Task: estimate the rev-vdW-DF2 result for the transition state for O penetration into the Sc-terminated ScSi(010) surface (axes c < a < b, 1.7 O atoms/nm², between its most stable site on the surface and that up to 2.15 Å deep) (remark: run without spin, though it may be magnetic).
Answer: lower transverse-mode frequency of oxygen in the rigid-lattice approximation 497 cm-1 and ν⊥(O) (higher of two modes perpendicular to the path, fixed host) 558 cm-1

Task: estimate the ωB97M-V/C-PCM//B3LYP-D4 result for Si(CH₃)(OH)₂–OSiH₃ + OH⁻(aq) (Si–O cleavage, low-k SiCOH cluster model) (1 explicit waters beyond the reactants, c(etchant) = 1 mol/L, associative) (remark: this method missed its lab check; the change with temperature is unreliable; with so few waters the barrier may be far off).
Answer: log10 of the Eyring rate constant per bond (s⁻¹) at 80 °C and 1 M etchant 5.8

Task: estimate the r2SCAN meta-GGA result for a suspended 0.81 nm diameter [2-1-10]-oriented nanowire of Ta₂N (P-3m1, #164) (modeled as a periodic Ta₈N₄ cell of 12 atoms) (remark: magnetic here, unlike the bulk, perhaps spuriously).
Answer: electronic density of states at the Fermi energy, N(EF) 0.550 states/(eV atom)

Q: What does HSE06 hybrid DFT give for the (Cuᵢ–In(Hf)) defect complex in m-HfO₂ (most stable geometry for each charge state) (remark: not checked against measurements)?
A: The relaxation volume of the defect with charge +1, electron chemical potential at the VBM is 8.7 Å^3 and the relaxation volume in charge state +1 with the Fermi level at the conduction band minimum is 8.8 Å^3.

Q: What does RPBE give for Cu substituting for Ir at the metastable form of the coincidence interface of IrAl(110) with O-terminated α-quartz SiO2(0001) (one solute atom per 1.27 nm², matched at 10:6 surface cells, rotated by 0°, SiO2 strained by 1.4% and -0.6%) (remark: not checked against measurements; an idealized interface, with no sites tried inside the SiO2; the partner has distorted; the clean interface may be only metastable)?
A: The lowest segregation energy, referenced to a substitutional site in bulk IrAl (negative values favour segregation) is -2.05 eV.

Task: estimate the ωB97M-V/SMD//B3LYP-D4 result for the second transition state in the aqueous cleavage of the Si-O bond of Si(OSi(OH)3)F2-OSi(OH)3 (a cluster model of SiO2) by acid hydrolysis with H3O⁺ (3 further explicit waters, etchant at 1 mol/L, associative path; at this point: H transfer).
Answer: Wiberg bond index of the Si–O bond to the leaving group 0.52, intrinsic atomic orbital partial charge on the central silicon atom 2.01 e and IAO charge q(O) of the leaving atom -0.93 e

Task: estimate the r2SCAN meta-GGA result for the (Li(Mg)–Li(Mg)) defect complex in rock-salt MgO (most stable geometry for each charge state) (remark: the pair may not be bound; not checked against measurements).
Answer: relaxation volume of the defect with charge -2, electron chemical potential at the VBM 2.0 Å^3, relaxation volume in charge state -2 with the Fermi level at the conduction band minimum -17.6 Å^3, lowest (most negative or least positive) strain derivative of the formation energy among defect orientations, (001) biaxial tension, charge state -2, Fermi level at the valence band maximum -33 meV/%, max. slope of formation energy vs. (001) biaxial tensile strain across orientational variants of the defect, q = -2, EF = VBM -27 meV/%, strain sensitivity of the defect formation energy under [110] uniaxial tensile stress, signed minimum over orientations (q = -2, Fermi level at VBM) -15 meV/% and upper limit over orientations of the formation energy vs. tensile strain slope, uniaxial stress along [110], charge -2, Fermi energy at the valence band edge -13 meV/%

Task: estimate the r2SCAN meta-GGA result for an O atom (of a hydroxyl; neighbours Zn at 2.05 Å (which has 4 O), Zn at 2.12 Å (4 O), In at 2.25 Å (6 O); H at 0.971 Å; 0.97 Å from the defect) at interstitial H (charge +1; as a hydroxyl; nearest metals Zn at 2.4 Å, Zn at 2.5 Å, In at 2.7 Å, In at 2.7 Å and Zn at 3.0 Å) in amorphous In-Zn oxide (In:Zn = 1:2) (remark: such values missed their lab check; a learned potential made the glass).
Answer: ¹⁷O NMR quadrupolar coupling parameter C_Q -5.77 MHz and quadrupole asymmetry parameter η 0.23

Q: What does HSE06-D3(BJ)//r2SCAN+rVV10 with a CCSD(T) cluster correction give for the etch step (*NH)SiF3 + HCl(g) → *NH2 + SiClF3(g) (HCl breaking the last Si-N back bond) on α-cristobalite SiO₂ cut along the (101) plane and hydroxylated to 4.9 Q³ Si–OH groups per nm² (periodic slab with a lateral area of 1.63 nm²) (remark: r2SCAN+rVV10 missed its lab check on barriers; a higher saddle may lie on the way; the reference surface relaxed to a lower form; the saddle covers only a later part of the step; the saddle covers only part of the step)?
A: The ΔE‡_rev (adsorbed products → TS) is 0.14 eV.

Task: estimate the r2SCAN meta-GGA result for an In atom (bonded to 4 O; to 5 O without the defect; 2.72 Å from the defect) at an O vacancy (charge 0; the missing O was bonded to 2 In and 2 Ga; nearest metals Ga at 1.7 Å, In at 1.9 Å, Ga at 2.6 Å, In at 2.7 Å and Ga at 3.6 Å) in amorphous In-Ga-Zn-O (In:Ga:Zn = 2:3:1) (remark: such values missed their lab check, which had only other elements; a learned potential made the glass).
Answer: ¹¹⁵In quadrupolar coupling constant C_Q 277 MHz and quadrupole asymmetry parameter η 0.36

Q: What does r2SCAN meta-GGA give for the (La(Al)–La(Al)) defect complex in alpha-Al₂O₃ (R-3c, #167) (net charge 0 e) (remark: such values missed their lab check, which had only other elements)?
A: The initial-state Al 2p core-level binding energy shift relative to the pristine crystal for an atom 5.1 Å from the defect center is 0.28 eV.

Q: What does rev-vdW-DF2 give for CHCHCHCHCCH₂C(ads) on Ir(100)?
A: The net Bader charge of the adsorbate is -0.75 e, the Δφ on adsorption at 1.19 nm² per adsorbate is -1.08 eV and the maximum harmonic vibrational wavenumber of the adsorbate is 3028 cm-1.

Q: What does HSE06 hybrid DFT give for the (Hᵢ–Be(Al)) defect complex in w-AlN (charge -1, spin 1/2, about Cs symmetry, nucleus: Be with 4 N at 1.81 to 1.86 Å, part of the defect, 2.37 Å from the atom with the most spin) (remark: this charge is never the stable one)?
A: The ⁹Be hyperfine tensor principal value of least absolute size is -0.33 MHz, the middle in absolute value of the three ⁹Be principal hyperfine couplings is -0.80 MHz and the principal hyperfine value of Be-9, largest in magnitude is -1.93 MHz.

Task: estimate the DFT (PBEsol) result for a Nb adatom on W(110) (remark: the same calculation in r2SCAN+rVV10 missed its lab check on metal adatoms).
Answer: ΔE_ads from the free atom (negative = exothermic) -7.170 eV

Q: What does LAK with a full core hole on r2SCAN geometries give for an O atom (neighbours Zn at 1.94 Å (which has 4 O), Zn at 1.97 Å (4 O), Zn at 1.98 Å (4 O), Zn at 2.05 Å (3 O); 2.85 Å from the defect) at an O vacancy (charge 0; the missing O was bonded to 4 Zn; nearest metals Zn at 1.3 Å, Zn at 1.7 Å, Zn at 1.8 Å, Zn at 2.9 Å and Zn at 3.5 Å) in amorphous GaZnO_x (Ga/Zn = 1/5) (remark: such values missed their lab check; a learned potential made the glass)?
A: The E_onset(with defect) − E_onset(without defect) for the same atom's O K-edge absorption is -0.38 eV and the change in oxygen K-edge X-ray absorption centroid energy from that of the same atom without the defect is 0.07 eV.

Task: estimate the r2SCAN+rVV10 result for SiH2I2 adsorbed on bare wurtzite ZnO(10-10) (coverage 0.75 per nm², intact) (remark: at best metastable, as a reacted form is lower in r2SCAN+rVV10).
Answer: shortest bond length between an I atom of the adsorbate and an Zn atom of the surface 2.87 Å, largest change in I–Si bond distance upon adsorption 0.025 Å and largest change in Si–H bond distance upon adsorption -0.002 Å

Q: What does ωB97M-V/SMD//B3LYP-D4 with no outer waters give for the aqueous conversion of [Bi(NH3)3(H2O)5]³⁺ (distorted dodecahedral, singlet) to [Bi(NH3)3(H2O)2]³⁺ (square pyramidal, singlet) (balanced by liquid water) (remark: not checked against measurements)?
A: The standard ΔG at 25 °C is -4.0 kJ/mol.

Q: What does HSE06 hybrid DFT give for the (Ga(Ge)–Al(Ge)) defect complex in rutile GeO₂ (P4₂/mnm, #136) (charge -1, spin 1/2, about Cs symmetry, nucleus: Ga with 6 O at 1.89 to 2.05 Å, part of the defect, 2.05 Å from the atom with the most spin) (remark: the isotropic part lacks core polarization)?
A: The gallium-69 hyperfine parameter along the principal axis of weakest coupling is -37.0 MHz, the gallium-69 hyperfine parameter along the principal axis of second-strongest coupling is -37.6 MHz and the principal value of A(⁶⁹Ga) with the greatest magnitude is -39.2 MHz.

Q: What does CCSD(T)//ωB97X-D3(BJ) give for the gas-phase dissociative ionization e⁻ + GaF3(NCMe) → GaF3 + MeCN⁺ + 2 e⁻ (NCMe: acetonitrile) (remark: not checked against measurements)?
A: The reaction threshold energy from thermochemistry at 0 K is 13.32 eV.

Q: What does HSE06 on r2SCAN geometries give for an O atom (bonded to 2 In and 1 Ga; 2.95 Å from the defect) at interstitial H (charge +1; as a hydroxyl; nearest metals Zn at 2.4 Å, Zn at 2.4 Å, In at 2.7 Å, In at 2.9 Å and Ga at 3.0 Å) in amorphous In-Ga-Zn-O (In:Ga:Zn = 3:1:1) (remark: such values missed their lab check; a learned potential made the glass)?
A: The ¹⁷O NMR quadrupolar coupling parameter C_Q is 3.67 MHz.

Q: What does HSE06 ΔSCF on r2SCAN+rVV10 geometries give for a surface Ti atom (bonded to 6 O; 1.5 Å below the adsorbate-free surface's top heavy atom) beside intact adsorbed Hf(OMe)4 on hydroxylated anatase TiO2(001), with 4.7 terminal OH per nm² (coverage 0.78 per nm²) (remark: its lab check passed, but had no case like this; the real surface's full reconstruction is left out; its calibration, in a metal, may not carry over; less sure for a transition metal in a compound)?
A: The Ti 2p3/2 core-level binding energy (CLBE, from the surface's pre-adsorption vacuum level, aligned to one measured peak) is 463.74 eV.

Q: What does DD-PBE0 on HSE06 geometries give for Si on Zr's site next to a vacancy of O in monoclinic ZrO2 (P21/c) (charge +1, spin 1/2, on the O site with 3 Zr at a mean 2.09 Å, about C1 symmetry, nucleus: Zr with 6 O at 2.04 to 2.35 Å, 3.82 Å from the atom with the most spin) (remark: hardly checked against measurements for such a metal; this charge is never the stable one; much of the isotropic part may be the PAW potential's error; the isotropic part is numerically unsure by about 3 MHz; the orbital term is left out, and may be large; the isotropic part lacks core polarization)?
A: The ⁹¹Zr isotropic hyperfine coupling constant is -122 MHz.

Q: What does r2SCAN meta-GGA give for one F atom captured by the Nb monovacancy in Nb₂N (P-31m, #162) (remark: not checked against measurements)?
A: The log₁₀ cv for 50% F trapping at 100 °C (cv in vacancies per host atom) is -32.4, the log₁₀ cv for 50% F trapping at 400 °C (cv in vacancies per host atom) is -18.2 and the log₁₀ cv for 50% F trapping at 800 °C (cv in vacancies per host atom) is -11.6.

Task: estimate the r2SCAN meta-GGA result for Zn substituting for Ga near the interface of Al₂O₃ on GaN(0001) (3.4 Å into the GaN from its (0001) gallium-face interface with Al₂O₃ (interface 1)) (remark: one site in one model; shallow levels aren't counted).
Answer: charge state with minimum formation energy at the GaN VBM 0.00 e and stable charge state at the CBM of GaN -1 e

Task: estimate the r2SCAN+rVV10 result for a gain peak (mostly the symmetric C-H stretch of CH3 bonded to N; the higher in wavenumber of 2 such) in the infrared difference spectrum (after less before, reacting groups only, field normal to the surface, 20 cm-1 line width) of the step Hf(NMe2)4 → Hf(NMe2)3* + NMe2* on Ru(0001) with 0.25 ML of O in hcp hollows, (2×2) (lateral cell size 1.0 nm²) (remark: not checked against measurements; the product may have lower forms).
Answer: gain in integrated IR intensity per cell, taken as that of one line of matching height 34 km/mol

Task: estimate the optB88-vdW on rev-vdW-DF2 geometries result for an ordered monolayer of the thiol C6H6S (R-SH → RS* + ½ H2, R = phenyl) on bare Re(0001) (remark: this kind of calculation missed its lab check; at one density or more, a ring has leant over, and binds through its carbons).
Answer: SAM packing density with the lowest energy per adsorbate (3.81 vs 4.36 vs 5.08) 3.81 molecules/nm²

Q: What does HSE06 hybrid DFT give for the (Va(C)–Mg(C)) defect complex in C (Fd-3m, #227) (most stable geometry for each charge state) (remark: the spin is unsure)?
A: The formation energy relative to the unstrained crystal at -1.5% hydrostatic volume strain, defect charge 0 is 267 meV, the formation energy relative to the unstrained crystal at +1.5% hydrostatic volume strain, defect charge 0 is -271 meV, the formation energy relative to the unstrained crystal at -2% biaxial strain in the (001) plane, most stable orientation, defect charge 0 is 556 meV, the formation energy relative to the unstrained crystal at +2% biaxial strain in the (001) plane, most stable orientation, defect charge 0 is -697 meV, the E_form(ε = -1%) − E_form(ε = 0), uniaxial σ ∥ [110], q = 0, lowest-energy orientation is 118 meV and the E_form(ε = +1%) − E_form(ε = 0), uniaxial σ ∥ [110], q = 0, lowest-energy orientation is -204 meV.

Task: estimate the LC-ωPBE-D3(BJ)/SMD//B3LYP-D4 result for the aqueous cleavage of the Si-N bond of Si(NH2)3-NH2 (a cluster model of silicon nitride) by HF2⁻ (4 further explicit waters, etchant at 1 mol/L, associative path) (remark: this method missed its lab check; the change with temperature is unreliable; ωB97M-V's Si-N barriers are far below those from measured etch rates).
Answer: log10 of the Eyring rate constant per bond (s⁻¹) at 80 °C and 1 M etchant 6.9

Q: What does ωB97M-V/SMD//B3LYP-D4 give for the second transition state in the aqueous cleavage of the Si-O bond of Si(C(CH3)3)(OH)2-OSiH3 (a cluster model of a low-k film or a silane's monolayer) by water (helped by H3PO4) (3 further explicit waters, etchant at 1 mol/L, associative path; at this point: Si-O breaks and H transfer) (remark: a structure keeps a stray imaginary mode)?
A: The Wiberg bond index of the Si–O bond to the leaving group is 0.31, the intrinsic atomic orbital partial charge on the central silicon atom is 1.74 e and the IAO charge q(O) of the leaving atom is -0.83 e.

Q: What does LAK on r2SCAN geometries give for a Ga atom (bonded to 5 O; to 4 O without the defect; 2.52 Å from the defect) at interstitial H (charge -1; as a hydroxyl; nearest metals Ga at 2.3 Å, Ga at 2.5 Å, Ga at 2.5 Å, Ga at 2.6 Å and Ga at 2.7 Å) in amorphous In-Ga-Zn-O (In:Ga:Zn = 1:4:1) (remark: such values missed their lab check; a learned potential made the glass; it may ionize in a larger cell; metals trap two of the electrons, and in HSE06 such forms are almost never as stable as charge +1)?
A: The quadrupole interaction constant C_Q of the ⁷¹Ga nucleus is 17.4 MHz.

Task: estimate the LAK on r2SCAN geometries result for a Ga atom (bonded to 5 O; 4.00 Å from the defect) at an O vacancy with one H 3.2 Å away (charge -1; as H on metal; the missing O was bonded to 3 Ga; the metals nearest to the vacant site are Ga at 1.6 Å, In at 1.8 Å, Ga at 2.1 Å, Ga at 3.1 Å and Ga at 3.4 Å) in amorphous In-Ga oxide (In:Ga = 1:5) (remark: such values missed their lab check; a learned potential made the glass; metals trap two of the electrons, and in HSE06 such forms are almost never as stable as charge +1; the sign means little, as η is near 1).
Answer: quadrupole interaction constant C_Q of the ⁷¹Ga nucleus -12.4 MHz

Task: estimate the RPBE result for ordered Cu-for-Ti substitution (1 per 8 Ti sites) in TiN (Fm-3m, #225) (cell formula Ti₇CuN₈, SG R3m, charge 0, tensile axis [100], other σij = 0) (remark: the cell distorts with no load, and only one orientation of that was followed).
Answer: true tensile stress σ at ε = 1% 2.84 GPa, true tensile stress σ at ε = 2.5% 6.79 GPa, true tensile stress σ at ε = 5% 12.1 GPa, true tensile stress σ at ε = 6.2% 13.7 GPa, true tensile stress σ at ε = 7.5% 14.7 GPa and true tensile stress σ at ε = 8.2% 14.8 GPa